Computed values

formula; symmetry; system; theory; result; experimental value
rock salt SnTe(110) slab; #225; 13.6 Å film; DFT (PBE); electron affinity (EA) 4.04 eV; SnTe (Fm-3m): electron affinity = 4.2 eV (8e+20 carriers per cm³, from Al-Al2O3-SnTe junction, tunnelling)
TiSi(100) slab; #65; 9.0 Å film; r²SCAN+rVV10; work function φ 3.95 eV; -